r2SCAN+rVV10 run on one O atom on freestanding h-BN monolayer with a 4-atom nanopore (one N and its 3 nearest neighbours missing) (remark: r2SCAN+rVV10 missed the one such barrier measured; bonds of the sheet break open; only between two bound sites, not for getting free; leaving the opening costs more) finished: barrier to pass through the sheet from where it lands = 0.05 eV, barrier to pass through the sheet from its deepest site = 0.20 eV
ωB97M-V/SMD//B3LYP-D4 run on SiH(SiH3)F-H + H2O2 reaction (aqueous Si-H oxidation, cluster model of Si), with 3 extra water molecules treated explicitly, 1 mol L⁻¹ etchant, oxidation via a multistep mechanism (remark: this method missed its lab check) finished: Gibbs energy of the reactant complex relative to the separated reactants (25 °C) = 23.2 kJ/mol, Gibbs energy of the intermediate relative to the separated reactants (adduct, 25 °C) = 46.3 kJ/mol, Gibbs energy of the second transition state relative to the separated reactants (H-O forms, Si-H breaks, O-O breaks and H transfer, 25 °C) = 112.2 kJ/mol, Gibbs energy of the product complex relative to the separated reactants (25 °C) = -421.8 kJ/mol
HSE06-D3(BJ)//r2SCAN+rVV10 run on H-precovered InN(0001), reaction InCH3(g) → InCH3* (adsorption of a growth species), H-covered to 0.75 monolayer, 1.30 nm² periodic surface cell (remark: not checked against measurements) finished: adsorption energy (negative if bound) = -2.42 eV
r2SCAN on r2SCAN+rVV10 geometries run on fluorinated wurtzite ZnO(10-10) with 11.9 F per nm², surface O atom (bonded to H and 3 Zn; donating an H bond to Br; 1.8 Å below the adsorbate-free surface's top heavy atom) beside reacted HBr (split into Br (on Zn) and H (on O)), coverage = 0.75/nm2 (remark: the surface is metastable, as it has a lower form; other products may be lower) finished: Bader charge of O (ground state) = -1.31 e, Bader charge of O (with the core hole, counting its charge) = -0.90 e